Crystal	Space group	Functional	Result
intermetallic Fe2CoRh	Fm-3m	DFT (r2SCAN)	density 9.06 g/cm³; E_coh per atom 5.07 eV per atom; density of states at the Fermi level 0.628 per eV per atom
chlorine oxytrifluoride	Cm	DFT (r2SCAN)	net magnetic moment μ 0.0 Bohr magnetons per atom